First-principles data

Bi2O6Se in Ccce, No. 68; r2SCAN meta-GGA; isochoric specific heat at 298 K 0.299 J/(g K)